{"formula": "ThSrN2", "sg": "R-3m, no. 166", "case": "partner: Mg(0001)", "xc": "r²SCAN+rVV10", "work of adhesion to Mg(0001) by r2SCAN+rVV10 [J/m²]": 0.84}
{"formula": "Hf6Al2O", "sg": "Fm-3m", "case": "partner: Mg(0001)", "xc": "r²SCAN+rVV10", "work of adhesion to Mg(0001) by r2SCAN+rVV10 [J/m²]": 2.21}
{"formula": "KY3ThCoNi2C9", "sg": "Pmn21", "case": "partner: Mg(0001)", "xc": "r²SCAN+rVV10", "work of adhesion to Mg(0001) by r2SCAN+rVV10 [J/m²]": 0.40, "wetting ratio with Mg(0001) by r2SCAN+rVV10": 0.28, "energy of the interface with Mg(0001) by r2SCAN+rVV10 [J/m²]": 0.65}
{"formula": "Ni2YSi2", "sg": "P4/nmm, no. 129", "case": "partner: Mg(0001)", "xc": "r²SCAN+rVV10", "work of adhesion to Mg(0001) by r2SCAN+rVV10 [J/m²]": 2.59, "wetting ratio with Mg(0001) by r2SCAN+rVV10": 1.83}